DFT results

r2SCAN meta-GGA predicts that the (101) surface of La2Au in Pnma (ending in half a plane of La over La and, on the other side, ending in half a plane of La over Au) has a γ_avg of 0.96 J m-2 and an average tensile surface stress (τ_11 + τ_22)/2 of 1.1 N/m.

r2SCAN meta-GGA predicts that the (100) surface plane of sulvanite Cu₃NbSe₄ in #215 (a half-occupied layer of Cu termination above 2 Se, from the bulk band edges) has an electron affinity (EA) of 3.2 eV.

r2SCAN with HSE06 band edges gives Al_{Sc} in bixbyite Sc₂O₃ (8a (0, 0, 0)) a donor level (0/+1) above E_v of 0.67 eV and a donor level (0/+1) below E_c of 5.02 eV.

HSE06 hybrid DFT gives C_{P} in anti-bixbyite Mg₃P₂ (8a (0, 0, 0)) (remark: further charges may be stable) an acceptor level (−1/0) above E_v of 0.39 eV and an acceptor level (−1/0) below E_c of 1.85 eV.